First-principles data

Crystal  Space group  Theory  Result
Sc4PdPt2  R-3m  r2SCAN meta-GGA  EFG Vzz (Pt) 3.17 ×10²¹ V/m²; asymmetry parameter of the electric field gradient at Pt 0.00
Mg5HfPt6  Cmmm  r2SCAN meta-GGA  EFG Vzz (Hf) -11.0 ×10²¹ V/m²; asymmetry parameter of the electric field gradient at Hf 0.64; Hf quadrupolar coupling constant CQ (absolute value) 895 MHz; highest Hf NQR frequency 183 MHz
Ni-Pt compound Ni₂Pt  C2/m  r2SCAN meta-GGA  EFG Vzz (Pt) 3.69 ×10²¹ V/m²; asymmetry parameter of the electric field gradient at Pt 0.33
La-Ni-Ir compound La₂NiIr₃  R3̄m  r2SCAN meta-GGA  EFG Vzz (La) 0.42 ×10²¹ V/m²; La quadrupolar coupling constant CQ (absolute value) 2.07 MHz; highest La NQR frequency 0.444 MHz
BiAuSe (bismuth gold selenide)  P3m1  r²SCAN+rVV10  EFG Vzz (Au) -2.21 ×10²¹ V/m²; asymmetry parameter of the electric field gradient at Au 0.00
CaNiPtGe₂ (calcium nickel platinum germanide)  I4̄m2  r2SCAN meta-GGA  EFG Vzz (Pt) -0.56 ×10²¹ V/m²; asymmetry parameter of the electric field gradient at Pt 0.00; asymmetry parameter of the electric field gradient at Ge 0.14
Mg-Pd-Au compound Mg₂PdAu₄  I4/mmm  r2SCAN meta-GGA  EFG Vzz (Au) 24.1 ×10²¹ V/m²; asymmetry parameter of the electric field gradient at Au 0.89; Au quadrupolar coupling constant CQ (absolute value) 319 MHz; highest Au NQR frequency 179 MHz
La5Mg4Al4  I4/m  r2SCAN meta-GGA  EFG Vzz (Mg) 0.92 ×10²¹ V/m²; asymmetry parameter of the electric field gradient at Mg 0.20; Mg quadrupolar coupling constant CQ (absolute value) 4.44 MHz; highest Mg NQR frequency 1.32 MHz; EFG Vzz (Al) 1.27 ×10²¹ V/m²; asymmetry parameter of the electric field gradient at Al 0.59
Ba6IrBi2  P21/c  r²SCAN+rVV10  EFG Vzz (Ir) 4.77 ×10²¹ V/m²; asymmetry parameter of the electric field gradient at Ir 0.88; Ir quadrupolar coupling constant CQ (absolute value) 94.1 MHz; highest Ir NQR frequency 52.8 MHz
Sc-Mg-Ru-Ir compound Sc₅Mg₂RuIr₂  P4/mbm  r2SCAN meta-GGA  EFG Vzz (Ir) 7.35 ×10²¹ V/m²; asymmetry parameter of the electric field gradient at Ir 0.79; Ir quadrupolar coupling constant CQ (absolute value) 145 MHz; highest Ir NQR frequency 79.7 MHz
HgSnPo  P4/nmm  r²SCAN+rVV10  EFG Vzz (Hg) 7.27 ×10²¹ V/m²; asymmetry parameter of the electric field gradient at Hg 0.00; Hg quadrupolar coupling constant CQ (absolute value) 68.0 MHz; highest Hg NQR frequency 34.0 MHz
Na₂CuAuBr₆ (sodium copper gold bromide)  P1  r²SCAN+rVV10  EFG Vzz (Au) -2.71 ×10²¹ V/m²; asymmetry parameter of the electric field gradient at Au 0.81